Formula & System & Functional & Remark & Passivation reaction energy (negative if exothermic) exchanging atoms with O2 molecules and H2 molecules (Fermi level at mid-gap of Si) [eV] & Reaction energy ΔE of defect + H$_{2}$O → passivated defect + 1/2 H$_{2}$ (Fermi level at Si midgap, negative when exothermic) [eV] \\
\hline
Si dangling bond (backed by three O) with added OH near the interface of SiO2 on Si(110) & depth in a-SiO$_{2}$ = 4.3 Å, relative to interface 2 & DFT-r2SCAN & one site in one model; the site was built around H, so may be tight; a lower structure may be missing; not checked against measurements & -5.41 & -2.92 \\